First-principles data

a-InGaZnO4 (low density, 5.53 g/cc), In atom (bonded to 5 O; 3.61 Å from the defect) at an O vacancy (charge +2; the missing O was bonded to 1 In and 2 Ga; nearest metals In at 2.1 Å, Ga at 2.6 Å, Ga at 2.6 Å, In at 3.3 Å and Zn at 3.4 Å) | LAK on r²SCAN geometries (remark: such values missed their lab check, which had only other elements; a learned potential made the glass; the sign means little, as η is near 1) | QCC C_Q for In-115 161 MHz